Relaxed structures from a DFT study of an ordered monolayer of the carboxylic acid C11H5F17O2 (R-COOH → RCOO* + ½ H2, R = 1H,1H,2H,2H-perfluorodecyl) on bare NiAl(110)

They can include metastable forms, forms that only their symmetry keeps from distorting, and reference structures, such as a clean host or a free molecule. Many lattices were held, and may come from another functional. Learned potentials proposed many of the starting structures, and made any amorphous part.

A slab (20 Al, 22 C, 34 F, 8 H, 20 Ni and 4 O atoms), relaxed in rev-vdW-DF2 with the first 20 atoms held:
108
Lattice="-8.5724 8.0821 0 -2.8575 -4.0411 0 0 0 42" pbc="T T F"
Ni -2.857 -2.02 1
Al -4.286 0 1
Al -1.429 0 1
Ni -8.572 2.021 1
Ni -5.715 2.021 1
Ni -2.858 2.021 1
Al -10.001 4.041 1
Al -7.144 4.041 1
Al -4.286 4.041 1
Ni -8.572 6.062 1
Al -4.286 -2.021 3.021
Al -1.429 -2.021 3.021
Ni -5.715 0 3.021
Ni -2.857 0 3.021
Ni 0 0 3.021
Al -7.144 2.021 3.021
Al -4.286 2.021 3.021
Ni -8.572 4.041 3.021
Ni -5.715 4.041 3.021
Al -7.144 6.062 3.021
Ni -2.856 -2.02 5.034
Al -4.287 0.003 5.041
Al -1.426 0.002 5.01
Ni -8.582 2.019 5.03
Ni -5.702 2.029 5.036
Al -10.002 4.043 5.038
Al -7.135 4.04 5.023
Al -4.293 4.048 5.029
Ni -8.578 6.06 5.142
Ni -2.855 2.024 5.152
Ni -2.883 -4.013 6.907
Ni -5.735 0.031 6.909
Ni -2.82 -0.031 6.9
Ni -8.549 4.029 6.9
Ni -5.723 4.05 6.944
Al -7.147 2.025 7.187
Al -4.268 -1.999 7.359
Al -1.434 -2.025 7.418
Al -4.312 2.022 7.356
Al -7.119 6.097 7.356
O -4.589 -2.015 9.228
O -3.99 1.966 9.212
O -7.418 6.034 9.227
O -9.671 5.864 9.31
C -2.865 1.949 9.82
C -8.511 5.762 9.841
H -7.56 3.54 9.936
C -7.938 3.667 10.969
H -8.787 2.978 11.071
C -8.365 5.14 11.207
C -2.884 1.832 11.318
F -6.401 1.932 11.329
H -1.365 0.272 11.454
H -3.755 1.219 11.599
H -3.586 -2.12 11.651
H -3.082 2.843 11.723
F -5.705 4.009 11.701
C -6.792 3.166 11.82
H -9.304 5.202 11.771
H -7.583 5.681 11.759
C -1.579 1.264 11.887
C -7.117 2.983 13.338
C -1.703 1.124 13.39
F -8.242 2.204 13.415
F -8.657 7.46 13.548
F -2.74 0.261 13.695
F -5.712 1.093 13.71
F -2.257 -2.568 13.791
F -4.869 -1.696 13.947
F -7.417 4.213 13.87
C -3.268 -3.442 14.095
F -4.865 3.113 14.07
C -5.983 2.339 14.204
C -0.511 0.43 15.651
C -6.306 2.207 15.74
F -1.505 -0.468 15.91
F -7.57 1.717 15.889
F -9.565 4.69 15.93
F -7.578 6.697 16.042
F -5.518 -0.021 16.068
F -3.708 -2.404 16.193
F -4.04 1.637 16.179
F -6.244 3.45 16.298
C -10.634 3.967 16.37
C -5.311 1.256 16.498
C -10.712 4.107 17.937
C -5.462 1.251 18.059
F -8.373 3.663 18.131
F -2.066 -2.65 18.253
F -3.321 0.183 18.272
F -0.482 -0.421 18.365
F -6.773 1.022 18.367
F -5.133 -1.077 18.503
F -5.099 2.47 18.551
F -6.923 6.05 18.588
C -9.571 3.352 18.707
C -4.594 0.147 18.764
C -9.49 3.715 20.23
C -4.495 0.286 20.319
F -9.09 5.013 20.359
F -7.236 2.971 20.574
F -3.797 1.386 20.672
F -3.857 -0.803 20.805
F -10.725 3.575 20.793
F -5.728 0.35 20.871
C -8.489 2.849 21.065
F -5.981 5.586 21.063
F -8.5 3.296 22.34

A slab (20 Al, 22 C, 34 F, 8 H, 20 Ni and 4 O atoms), relaxed in rev-vdW-DF2 with the first 20 atoms held:
108
Lattice="2.8575 8.0821 0 -5.7149 4.0411 0 0 0 42" pbc="T T F"
Ni -2.857 2.021 1
Ni 0 2.021 1
Al -4.286 4.041 1
Al -1.429 4.041 1
Al 1.429 4.041 1
Ni -2.857 6.062 1
Ni 0 6.062 1
Al -1.429 8.082 1
Al 1.429 8.082 1
Ni -2.858 10.103 1
Ni 0 0 3.021
Al -1.429 2.021 3.021
Ni -2.857 4.041 3.021
Ni 0 4.041 3.021
Al -4.286 6.062 3.021
Al -1.429 6.062 3.021
Al 1.429 6.062 3.021
Ni -2.857 8.082 3.021
Ni 0 8.082 3.021
Al -1.429 10.103 3.021
Ni -0.008 2.016 5.017
Al -4.301 4.043 5.019
Al -1.429 4.041 5.024
Ni -2.852 6.065 5.018
Al -4.278 8.078 5.012
Al -1.427 8.08 5.034
Al 1.435 8.083 5.023
Ni -2.86 2.028 5.125
Ni 0.01 6.054 5.127
Ni -2.858 10.101 5.085
Ni 0.012 4.008 6.878
Ni -2.872 4.069 6.878
Ni -2.866 8.073 6.923
Ni 0.026 8.084 6.898
Ni 2.842 8.087 6.937
Al -4.292 6.057 7.195
Al -1.443 10.079 7.342
Al -1.401 2.023 7.419
Al -1.454 6.071 7.365
Al 1.441 6.063 7.377
O -1.134 5.865 9.232
O 1.129 5.894 9.241
O -1.149 10.219 9.205
O -1.761 2.371 9.282
C -2.926 2.458 9.809
C -0.003 5.755 9.823
H -0.01 3.231 11.048
H -3.371 4.123 10.994
C -3.076 3.071 11.179
H -4.095 7.982 11.196
C 0.006 5.421 11.287
H -2.212 10.338 11.408
C 0.582 4.013 11.554
H -2.113 3.086 11.701
H -1.016 5.508 11.677
H 0.637 6.167 11.795
F 0.278 8.664 11.885
C -1.306 10.48 12.018
F -1.847 8.16 12.227
C -0.878 9.098 12.521
H -1.577 11.112 12.875
F -3.459 6.15 12.991
C 0.553 3.792 13.054
F 0.149 1.455 13.15
F -0.745 3.931 13.52
C -4.665 6.443 13.573
F 1.305 4.772 13.669
F 1.17 7.52 14.14
C -0.624 9.071 14.062
F -2.584 1.987 14.342
F -0.903 6.724 14.272
C -0.075 7.736 14.664
F -1.812 9.375 14.664
C -4.512 6.364 15.139
F -2.802 4.71 15.197
F -4.908 4.022 15.332
F -3.602 7.305 15.522
F -0.009 2.617 15.691
C -4.029 4.992 15.721
C 0.035 7.713 16.234
F 1.831 6.143 16.322
F -0.245 5.359 16.425
F 0.864 8.73 16.614
C 0.585 6.364 16.826
F -1.202 7.926 16.76
C -3.927 4.974 17.296
F -2.101 3.443 17.442
F -1.303 10.692 17.491
F -3.105 5.988 17.691
F -5.173 5.184 17.807
C -3.369 3.642 17.906
C 0.677 6.323 18.397
F 0.497 3.942 18.535
F -3.179 8.863 18.513
F 1.477 7.346 18.815
F -0.571 6.494 18.92
C 1.262 4.986 18.968
C -3.318 3.624 19.476
F -1.451 2.12 19.723
F -0.609 9.32 19.741
F -2.544 4.659 19.912
F -4.578 3.774 19.974
C -2.732 2.314 20.102
C 1.319 4.891 20.53
F -3.821 7.75 20.853
F 0.082 4.931 21.069
F 2.06 5.89 21.055
F -2.77 2.429 21.448

A slab (20 Al, 22 C, 34 F, 8 H, 20 Ni and 4 O atoms), relaxed in rev-vdW-DF2 with the first 20 atoms held:
108
Lattice="-8.5724 8.0821 0 -2.8575 -4.0411 0 0 0 42" pbc="T T F"
Ni -2.857 -2.02 1
Al -4.286 0 1
Al -1.429 0 1
Ni -8.572 2.021 1
Ni -5.715 2.021 1
Ni -2.858 2.021 1
Al -10.001 4.041 1
Al -7.144 4.041 1
Al -4.286 4.041 1
Ni -8.572 6.062 1
Al -4.286 -2.021 3.021
Al -1.429 -2.021 3.021
Ni -5.715 0 3.021
Ni -2.857 0 3.021
Ni 0 0 3.021
Al -7.144 2.021 3.021
Al -4.286 2.021 3.021
Ni -8.572 4.041 3.021
Ni -5.715 4.041 3.021
Al -7.144 6.062 3.021
Ni -2.842 -2.016 5.029
Al -4.279 -0.004 5.024
Al -1.43 0.003 5.026
Ni -8.574 2.02 5.031
Ni -2.867 2.013 5.028
Al -10.002 4.039 5.037
Al -7.149 4.041 5.02
Al -4.287 4.04 5.04
Ni -5.722 2.019 5.151
Ni -8.571 6.063 5.151
Ni -2.869 -4.025 6.908
Ni -5.69 -0.026 6.901
Ni -2.851 -0.005 6.932
Ni -8.565 4.007 6.916
Ni -5.745 4.075 6.907
Al -4.281 -2.025 7.183
Al -4.25 2.032 7.337
Al -1.462 -2.042 7.381
Al -7.152 2.011 7.385
Al -7.147 6.058 7.417
O -4.505 1.993 9.212
O -6.766 1.928 9.251
O -9.776 6.176 9.265
O -7.514 6.186 9.285
C -5.624 1.919 9.828
C -8.652 6.302 9.864
H -1.483 0.203 11.197
C -5.58 1.791 11.325
C -8.643 6.615 11.335
H -7.711 7.161 11.547
H -5.423 0.719 11.558
H -7.729 1.705 11.662
H -4.689 2.32 11.696
H -7.054 3.345 11.675
H -2.201 -1.309 11.81
C -1.297 -0.683 11.827
H -8.57 5.657 11.882
C -6.861 2.302 11.979
F -2.815 -3.377 13.242
C -1.029 -0.222 13.248
F -2.465 1.673 13.3
C -6.754 2.265 13.487
F -9.121 2.318 13.618
F -3.332 -0.296 13.83
F -6.591 0.97 13.935
F -5.649 2.983 13.899
F -8.01 4.215 13.891
C -2.223 0.494 13.966
F -9.232 6.782 14.022
C -8.001 2.874 14.185
C -1.982 0.805 15.49
F -3.711 -2.474 15.572
C -8.087 2.667 15.738
F -3.31 2.785 15.668
F -10.078 3.97 15.667
F -8.59 1.421 15.964
F -1.777 -0.374 16.15
F -4.29 0.837 16.089
C -3.141 1.557 16.238
F -6.836 2.738 16.272
C -8.974 3.756 16.438
F -8.244 4.901 16.469
C -2.864 1.744 17.782
F -7.849 6.922 17.776
F -4.467 -1.787 17.948
C -9.458 3.396 17.899
F -6.547 -0.069 18.049
F -5.145 2.302 18.202
F -10.139 5.65 18.259
F -2.927 0.521 18.384
F -8.62 2.459 18.435
C -3.877 2.699 18.507
C -9.564 4.591 18.905
F -8.31 4.913 19.33
F -0.301 0.047 19.792
C -3.742 2.714 20.069
C -10.433 4.272 20.169
F -5.297 -1.111 20.414
F -5.905 3.715 20.413
F -7.02 1.01 20.491
F -4.133 1.506 20.562
F -9.957 3.126 20.741
F -2.361 -1.545 20.783
C -4.608 3.81 20.78
C -10.458 5.374 21.278
F -9.232 5.58 21.803
F -4.519 3.623 22.116
F -2.71 -3.127 22.266

A slab (12 Al, 11 C, 17 F, 4 H, 12 Ni and 2 O atoms), relaxed in rev-vdW-DF2 with the first 12 atoms held:
58
Lattice="-5.7149 4.0411 0 -2.8575 -4.0411 0 0 0 42" pbc="T T F"
Ni -2.857 -2.02 1
Al -7.144 0 1
Al -4.286 0 1
Al -1.429 0 1
Ni -5.715 2.021 1
Ni -2.857 2.021 1
Al -4.286 -2.021 3.021
Al -1.429 -2.021 3.021
Ni -5.715 0 3.021
Ni -2.857 0 3.021
Ni 0 0 3.021
Al -4.286 2.021 3.021
Ni -5.702 -2.011 5.045
Al -7.138 -0.002 5.026
Al -4.289 0.006 5.028
Al -1.432 -0.001 5.036
Ni -5.725 2.012 5.039
Ni -2.861 -2.022 5.152
Ni -5.712 0.005 6.942
Ni -2.874 0.024 6.913
Ni -5.703 4.025 6.9
Al -4.289 2.028 7.199
Al -4.312 -2.011 7.386
Al -7.117 2.041 7.383
O -3.986 -2.188 9.246
O -1.727 -2.086 9.254
C -2.853 -2.295 9.832
H -4.935 3.348 10.683
H -6.533 0.439 11.239
C -2.832 -2.758 11.261
C -7.567 0.104 11.412
H -3.853 -3.039 11.552
H -2.51 -1.921 11.904
F -3.963 1.419 12.248
C -7.678 -0.478 12.804
F -5.379 -1.053 12.869
F -6.076 2.995 12.976
C -3.761 2.461 13.123
F -7.551 0.517 13.744
F -2.943 -0.265 14.1
C -3.785 1.914 14.595
F -4.34 -2.726 14.651
F -5.027 1.401 14.833
C -2.719 0.806 14.919
F -6.42 -1.08 15.438
F -1.916 -1.883 15.971
C -2.746 0.309 16.413
F -0.438 -0.305 16.481
F -3.985 -0.2 16.668
C -1.682 -0.794 16.757
F -2.522 1.377 17.231
F -6.592 0.547 17.861
C -1.694 -1.26 18.255
F -5.112 2.08 18.402
F -2.934 -1.736 18.566
C -6.378 1.654 18.601
F -1.41 -0.2 19.064
F -6.524 1.334 19.907

A slab (12 Al, 11 C, 17 F, 4 H, 12 Ni and 2 O atoms), relaxed in rev-vdW-DF2 with the first 12 atoms held:
58
Lattice="-5.7149 4.0411 0 -2.8575 -4.0411 0 0 0 42" pbc="T T F"
Ni -2.857 -2.02 1
Al -7.144 0 1
Al -4.286 0 1
Al -1.429 0 1
Ni -5.715 2.021 1
Ni -2.857 2.021 1
Al -4.286 -2.021 3.021
Al -1.429 -2.021 3.021
Ni -5.715 0 3.021
Ni -2.857 0 3.021
Ni 0 0 3.021
Al -4.286 2.021 3.021
Ni -5.704 -2.013 5.041
Al -7.136 -0.002 5.03
Al -4.289 0.003 5.025
Al -1.435 -0.002 5.035
Ni -5.72 2.013 5.038
Ni -2.866 -2.023 5.15
Ni -5.696 -0.007 6.943
Ni -2.879 0.022 6.912
Ni -5.71 4.023 6.898
Al -4.283 2.027 7.202
Al -7.119 2.027 7.33
Al -4.31 -2.028 7.427
O -1.705 -2.025 9.185
O -3.957 -2.125 9.304
C -2.798 -2.13 9.845
H -6.28 1.408 11.08
C -2.681 -2.245 11.345
H -7.197 -0.008 11.635
H -3.577 -2.739 11.749
H -2.686 -1.209 11.735
C -7.096 1.084 11.743
F -4.368 1.268 12.691
C -6.687 1.393 13.164
F -5.407 -0.599 13.289
F -6.558 2.765 13.329
C -5.315 0.745 13.542
F -7.641 0.966 14.057
F -2.499 0.882 14.547
C -4.841 0.947 15.023
F -3.504 -1.021 15.098
F -4.784 2.288 15.272
C -3.44 0.316 15.361
F -5.771 0.379 15.842
F -3.501 -3.584 16.421
F -1.639 -1.458 16.945
C -2.99 0.513 16.856
F -2.923 1.852 17.106
C -1.595 -0.119 17.21
F -3.931 -0.047 17.668
F -7.359 -0.021 18.321
C -1.164 0.062 18.707
F -5.494 2.146 18.904
F -3.959 -2.647 18.998
C -5.487 3.486 19.073
F -2.086 -0.527 19.522
F -8.092 -0.284 20.373

A slab (12 Al, 11 C, 17 F, 4 H, 12 Ni and 2 O atoms), relaxed in rev-vdW-DF2 with the first 12 atoms held:
58
Lattice="-5.7149 4.0411 0 -2.8575 -4.0411 0 0 0 42" pbc="T T F"
Ni -2.857 -2.02 1
Al -7.144 0 1
Al -4.286 0 1
Al -1.429 0 1
Ni -5.715 2.021 1
Ni -2.857 2.021 1
Al -4.286 -2.021 3.021
Al -1.429 -2.021 3.021
Ni -5.715 0 3.021
Ni -2.857 0 3.021
Ni 0 0 3.021
Al -4.286 2.021 3.021
Ni -5.705 -2.012 5.042
Al -7.136 0.001 5.027
Al -4.289 0.005 5.029
Al -1.433 -0.001 5.034
Ni -5.719 2.014 5.028
Ni -2.861 -2.022 5.153
Ni -5.711 0.008 6.942
Ni -2.871 0.023 6.917
Ni -5.707 4.026 6.896
Al -4.288 2.03 7.198
Al -4.313 -2.003 7.398
Al -7.117 2.048 7.392
O -3.983 -2.233 9.253
O -1.724 -2.167 9.268
C -2.851 -2.453 9.808
H -5.871 3.799 10.719
C -2.865 -3.245 11.086
H -6.432 1.089 11.274
H -3.768 -2.992 11.659
F -3.853 2.636 11.744
C -7.301 0.891 11.921
C -7.034 -0.411 12.65
H -1.654 -2.335 12.658
F -4.763 0.13 13.009
F -5.312 3.203 13.318
F -2.228 1.503 13.602
C -5.877 -0.292 13.691
C -5.498 -1.583 14.495
F -6.244 0.676 14.587
F -3.222 -0.998 14.877
F -3.753 2.012 15.141
F -0.755 0.389 15.528
C -4.348 -1.387 15.553
C -3.996 -2.67 16.393
F -4.715 -0.405 16.423
F -1.735 -2.016 16.813
F -2.261 0.975 17.062
F -4.88 3.368 17.356
C -2.852 -2.47 17.454
C -8.17 0.273 18.238
F -3.262 -1.539 18.364
F -5.887 0.87 18.731
F -0.695 -0.194 18.903
C -7.035 0.448 19.304
F -6.812 -0.76 19.872
F -7.396 1.32 20.268

A slab (28 Al, 22 C, 34 F, 8 H, 28 Ni and 4 O atoms), relaxed in rev-vdW-DF2 with the first 28 atoms held:
124
Lattice="-8.5724 4.0411 0 -2.8575 -8.0821 0 0 0 42" pbc="T T F"
Ni -5.715 -6.061 1
Ni -2.857 -6.061 1
Al -10.001 -4.041 1
Al -7.144 -4.041 1
Al -4.286 -4.041 1
Al -1.429 -4.041 1
Ni -8.572 -2.02 1
Ni -5.715 -2.02 1
Ni -2.857 -2.02 1
Al -7.144 0 1
Al -4.286 0 1
Al -1.429 0 1
Ni -8.572 2.021 1
Ni -5.715 2.021 1
Al -4.286 -6.061 3.021
Ni -8.572 -4.041 3.021
Ni -5.715 -4.041 3.021
Ni -2.857 -4.041 3.021
Al -10.001 -2.021 3.021
Al -7.144 -2.021 3.021
Al -4.286 -2.02 3.021
Al -1.429 -2.02 3.021
Ni -8.572 0 3.021
Ni -5.715 0 3.021
Ni -2.857 0 3.021
Ni 0 0 3.021
Al -7.144 2.021 3.021
Al -4.286 2.021 3.021
Al -10.006 -4.039 5.031
Al -7.146 -4.04 5.039
Al -4.279 -4.041 5.032
Al -1.432 -4.041 5.036
Ni -5.725 -2.014 5.033
Ni -2.858 -2.026 5.008
Al -7.145 0.001 5.036
Al -4.284 0.001 5.034
Al -1.425 0.004 5.041
Ni -8.57 2.03 5.008
Ni -5.704 2.015 5.031
Ni -2.856 -6.06 5.095
Ni -5.71 -6.06 5.154
Ni -8.582 -2.019 5.156
Ni -8.587 -4.064 6.919
Ni -5.707 -4.018 6.911
Ni -2.852 -4.042 6.947
Ni -8.578 0.033 6.914
Ni -5.71 0.003 6.932
Ni -2.86 -0.026 6.916
Ni -11.421 -4.033 6.952
Al -4.272 -2.021 7.194
Al -1.428 -2.014 7.194
Al -7.154 2.02 7.192
Al -4.279 -6.054 7.387
Al -10.005 -2.02 7.42
Al -7.114 -2.027 7.355
Al -4.317 2.028 7.392
O -4.611 -6.132 9.247
O -7.398 -1.934 9.216
O -6.871 -6.163 9.263
O -9.659 -1.891 9.295
C -5.736 -6.26 9.845
C -8.506 -1.787 9.842
H -7.384 0.447 10.594
H -9.078 0.716 11.092
C -5.715 -6.646 11.3
C -8.414 -1.365 11.282
C -8.156 0.159 11.327
H -2.709 0.338 11.303
H -3.67 -5.926 11.486
F -5.189 -3.751 11.525
H -7.57 -1.9 11.745
H -3.844 1.621 11.747
H -9.343 -1.611 11.811
F -6.906 2.682 11.908
C -4.58 -5.999 12.101
C -4.968 -4.617 12.584
C -7.658 0.557 12.701
F -2.695 -3.99 12.843
F -6.391 0.04 12.903
C -7.595 2.1 12.944
F -8.883 2.571 12.911
H -4.349 -6.602 12.99
F -3.824 -1.651 12.986
F -6.15 -4.683 13.296
C -3.895 -3.978 13.511
F -8.47 0.025 13.682
F -9.05 -3.333 13.765
C -4.171 -2.513 13.995
F -5.574 2.201 14.171
F -5.498 -2.366 14.257
C -6.892 2.529 14.283
F -11.108 -3.591 14.55
F -3.78 -4.783 14.615
C -9.821 -4.03 14.655
F -2.476 0.005 14.689
F -2.082 -2.554 15.157
C -3.369 -2.121 15.29
F -4.602 -0.082 15.339
F -7.444 1.826 15.318
C -3.355 -0.578 15.566
F -7.787 -1.933 15.78
F -9.953 -1.441 15.765
C -9.321 -3.722 16.119
F -6.111 -5.994 16.337
F -8.193 -4.443 16.369
F -3.943 -2.742 16.363
C -8.992 -2.205 16.36
F -4.043 -6.668 16.754
F -10.29 -4.114 16.997
C -2.932 -0.188 17.026
C -5.341 -6.77 17.153
F -1.895 -0.983 17.42
F -8.904 0.546 17.425
F -6.96 -0.401 17.834
C -8.916 -1.809 17.873
F -3.994 -0.405 17.855
C -8.274 -0.409 18.146
F -10.178 -1.782 18.39
F -8.178 -2.743 18.543
C -5.438 -6.181 18.596
F -4.821 -4.978 18.618
F -6.724 -6.01 18.967
F -4.824 -7.004 19.478
F -8.405 -0.122 19.46

A slab (28 Al, 22 C, 34 F, 8 H, 28 Ni and 4 O atoms), relaxed in rev-vdW-DF2 with the first 28 atoms held:
124
Lattice="8.5724 8.0821 0 -5.7149 4.0411 0 0 0 42" pbc="T T F"
Ni -2.857 2.021 1
Ni 0 2.021 1
Al -4.286 4.041 1
Al -1.429 4.041 1
Al 1.429 4.041 1
Al 4.286 4.041 1
Ni -2.857 6.062 1
Ni 0 6.062 1
Ni 2.857 6.062 1
Ni 5.715 6.062 1
Al 1.429 8.082 1
Al 4.286 8.082 1
Al 7.144 8.082 1
Ni 2.857 10.103 1
Ni 0 0 3.021
Al -1.429 2.021 3.021
Al 1.429 2.021 3.021
Ni -2.857 4.041 3.021
Ni 0 4.041 3.021
Ni 2.858 4.041 3.021
Al -1.429 6.062 3.021
Al 1.429 6.062 3.021
Al 4.286 6.062 3.021
Ni 0 8.082 3.021
Ni 2.857 8.082 3.021
Ni 5.715 8.082 3.021
Al 1.429 10.103 3.021
Al 4.286 10.103 3.021
Ni -2.856 2.022 4.996
Al -4.282 4.04 5.042
Al -1.425 4.039 5.036
Al 1.422 4.043 5.039
Al 4.284 4.04 5.034
Ni -0.009 6.054 5.022
Ni 2.865 6.068 5.027
Al 1.434 8.08 5.035
Al 4.286 8.085 5.036
Al 7.14 8.085 5.038
Ni 2.842 10.104 5.049
Ni 0.018 2.019 5.054
Ni -2.852 6.063 5.161
Ni 5.713 6.059 5.162
Ni -2.833 4.025 6.926
Ni 2.854 4.067 6.912
Ni -0.004 8.045 6.907
Ni 2.87 8.08 6.943
Ni 5.704 8.105 6.926
Ni 8.568 8.082 6.935
Ni -0.019 4.05 6.954
Al -1.439 2.016 7.192
Al 1.426 6.061 7.196
Al 4.298 10.111 7.187
Al 1.399 2.018 7.342
Al 1.46 10.11 7.339
Al 4.262 6.065 7.392
Al -1.411 6.069 7.454
O 1.664 1.962 9.202
O 1.175 10.049 9.199
O 4.629 5.943 9.257
O -1.8 6.16 9.335
C 5.778 5.87 9.817
C -2.963 6.107 9.869
H 0.14 7.416 10.766
H 1.763 8.1 11.07
F -2.519 3.324 11.2
H -4.75 4.769 11.297
C 0.134 9.553 11.271
C -3.113 6.223 11.363
C 0.71 8.125 11.393
H 2.062 3.13 11.535
H 4.844 5.569 11.708
H 6.514 6.223 11.786
H -2.13 6.306 11.841
C -3.948 5.085 11.982
C -3.081 3.893 12.332
F 0.546 5.37 12.253
F 5.376 8.643 12.424
F 3.637 10.482 12.361
F 2.502 6.261 12.815
C 0.609 7.677 12.832
H 1.298 1.389 12.914
C -3.843 2.773 13.1
F -2.041 4.302 13.145
C 1.163 6.246 13.112
F -0.717 7.703 13.227
C 5.566 9.55 13.433
F -1.676 1.764 13.49
F 1.293 8.546 13.657
F 0.57 3.411 14.126
F -4.298 3.33 14.269
F 2.678 4.081 14.321
F 5.016 6.576 14.276
C 0.972 5.723 14.584
F 7.037 7.422 14.642
C 1.417 4.238 14.816
F 3.786 8.805 14.812
C 5.147 8.892 14.792
F -0.344 5.82 14.924
C 5.73 7.453 15.04
F 1.709 6.518 15.416
F -3.173 5.823 15.644
F 5.566 9.71 15.8
F -0.541 8.735 16.111
F 0.392 1.643 16.185
C 1.416 3.793 16.322
F 1.585 9.342 16.383
C 1.581 2.236 16.505
C 5.652 7.004 16.546
C 0.305 9.547 16.808
F 0.238 4.165 16.9
F 2.437 4.432 16.959
F 4.378 7.229 16.989
F 6.52 7.769 17.272
F -2.654 3.773 17.441
F -4.806 3.676 17.895
C -3.736 5.845 17.955
C -3.646 4.301 18.191
F -2.505 6.35 18.258
C 0.236 9.091 18.305
F 0.577 7.782 18.358
F 1.057 2.312 18.824
F 4.703 5.193 18.798
F 1.097 9.792 19.073
F -3.362 4.088 19.495

A slab (28 Al and 28 Ni atoms), relaxed in rev-vdW-DF2 with the first 28 atoms held:
56
Lattice="8.5724 8.0821 0 -5.7149 4.0411 0 0 0 42" pbc="T T F"
Ni -2.857 2.021 1
Ni 0 2.021 1
Al -4.286 4.041 1
Al -1.429 4.041 1
Al 1.429 4.041 1
Al 4.286 4.041 1
Ni -2.857 6.062 1
Ni 0 6.062 1
Ni 2.857 6.062 1
Ni 5.715 6.062 1
Al 1.429 8.082 1
Al 4.286 8.082 1
Al 7.144 8.082 1
Ni 2.857 10.103 1
Ni 0 0 3.021
Al -1.429 2.021 3.021
Al 1.429 2.021 3.021
Ni -2.857 4.041 3.021
Ni 0 4.041 3.021
Ni 2.857 4.041 3.021
Al -1.429 6.062 3.021
Al 1.429 6.062 3.021
Al 4.286 6.062 3.021
Ni 0 8.082 3.021
Ni 2.857 8.082 3.021
Ni 5.715 8.082 3.021
Al 1.429 10.103 3.021
Al 4.286 10.103 3.021
Ni -2.854 2.023 5.036
Ni 0.003 2.022 5.034
Ni -2.86 6.062 5.04
Ni -0.005 6.061 5.035
Ni 2.859 6.061 5.043
Ni 5.711 6.063 5.035
Ni 2.855 10.103 5.038
Al -4.285 4.039 5.068
Al -1.427 4.043 5.07
Al 1.427 4.043 5.067
Al -1.427 8.081 5.069
Al 1.428 8.081 5.065
Al 4.287 8.084 5.064
Al 7.144 8.083 5.066
Ni -0.002 0.003 6.997
Ni -2.864 4.042 6.997
Ni 0 4.041 7.001
Ni 2.861 4.044 6.997
Ni 0.001 8.085 6.997
Ni 2.862 8.086 6.993
Ni 5.716 8.082 6.996
Al -1.429 2.022 7.2
Al 1.429 2.022 7.2
Al -1.428 6.062 7.197
Al 1.43 6.063 7.192
Al 4.287 6.064 7.201
Al 1.43 10.103 7.197
Al 4.285 10.103 7.197

A slab (28 Al, 22 C, 34 F, 8 H, 28 Ni and 4 O atoms), relaxed in rev-vdW-DF2 with the first 28 atoms held:
124
Lattice="-8.5724 4.0411 0 -2.8575 -8.0821 0 0 0 42" pbc="T T F"
Ni -5.715 -6.061 1
Ni -2.857 -6.061 1
Al -10.001 -4.041 1
Al -7.144 -4.041 1
Al -4.286 -4.041 1
Al -1.429 -4.041 1
Ni -8.572 -2.02 1
Ni -5.715 -2.02 1
Ni -2.857 -2.02 1
Al -7.144 0 1
Al -4.286 0 1
Al -1.429 0 1
Ni -8.572 2.021 1
Ni -5.715 2.021 1
Al -4.286 -6.061 3.021
Ni -8.572 -4.041 3.021
Ni -5.715 -4.041 3.021
Ni -2.857 -4.041 3.021
Al -10.001 -2.021 3.021
Al -7.144 -2.021 3.021
Al -4.286 -2.02 3.021
Al -1.429 -2.02 3.021
Ni -8.572 0 3.021
Ni -5.715 0 3.021
Ni -2.857 0 3.021
Ni 0 0 3.021
Al -7.144 2.021 3.021
Al -4.286 2.021 3.021
Ni -2.848 -6.062 4.993
Al -10.035 -4.042 4.979
Al -4.283 -4.027 5.043
Al -9.991 0.003 5.035
Al -7.131 0.003 5.042
Al -4.294 -0.003 5.036
Al -1.43 0.008 5.048
Ni -5.716 2.029 5.032
Ni -5.729 -6.038 5.06
Al -7.136 -4.031 5.073
Ni -8.555 -2.02 5.069
Ni -8.585 2.013 5.067
Ni -5.718 -2.022 5.163
Ni -2.846 -2.005 5.162
Ni -2.832 -4.051 6.919
Ni -11.395 -4.04 6.949
Ni -8.722 -4.034 6.855
Ni -2.875 0.074 6.933
Ni -5.651 -4.041 6.973
Ni -8.555 0.002 6.954
Ni -5.703 0.015 6.982
Al -4.223 -6.083 7.149
Al -10.016 -1.988 7.191
Al -7.14 2.002 7.197
Al -7.166 -6.046 7.264
Al -7.147 -1.98 7.372
Al -4.258 -1.989 7.38
Al -1.392 -1.996 7.357
O -6.646 -4.779 8.841
O -7.251 -2.637 9.183
O -1.669 -2.008 9.222
O -3.93 -2.092 9.251
C -7.301 -3.875 9.493
C -2.79 -2.036 9.835
H -5.667 1.737 10.023
H -9.225 -3.903 10.316
C -8.223 -4.264 10.618
C -5.388 2.322 10.918
H -4.394 1.976 11.24
F -3.248 -4.882 11.266
C -2.763 -1.904 11.331
H -7.943 -3.673 11.507
H -4.772 -2.732 11.461
H -2.931 -0.829 11.524
F -7.093 -0.215 11.488
F -7.673 2.341 11.602
H -1.753 -2.133 11.698
C -6.393 2.009 12.004
C -3.85 -2.695 12.061
C -3.413 -4.101 12.399
F -5.104 0.054 12.443
C -6.406 0.503 12.427
F -4.633 -7.106 12.663
F -5.668 -4.772 12.76
H -4.087 -2.204 13.012
F -2.197 -4.069 13.052
F -6.127 2.759 13.137
C -4.421 -4.826 13.338
F -6.422 -2.076 13.503
F -8.575 -1.578 13.602
F -2.763 -6.526 13.702
C -4.108 -6.33 13.666
C -7.012 0.224 13.841
F -8.158 0.946 13.977
C -7.353 -1.286 14.124
F -4.468 -4.12 14.513
F -2.963 -0.784 14.546
F -0.744 -0.796 14.621
F -6.105 0.644 14.775
C -4.715 -6.805 15.033
F -7.719 -3.911 15.04
F -6.001 -6.355 15.125
C -1.866 -0.286 15.199
C -7.345 -1.632 15.653
F -1.701 -3.006 15.875
F -3.974 -6.262 16.043
C -8.026 -3 16.007
F -9.381 -2.822 16.033
F -6.045 -1.682 16.067
F -7.993 -0.64 16.328
F -3.65 -2.4 16.739
C -1.919 -0.76 16.691
C -2.301 -2.273 16.859
F -6.006 2.515 17.026
F -6.334 -4.151 17.233
F -0.691 -0.556 17.249
C -7.562 -3.582 17.388
F -2.842 -0.005 17.357
C -8.523 -4.666 17.978
C -1.891 -2.9 18.231
F -2.433 -4.136 18.317
F -7.47 -2.569 18.301
F -9.123 1.03 18.34
F -9.644 -4.096 18.468
F -7.894 -5.312 18.983
F -2.359 -2.143 19.249
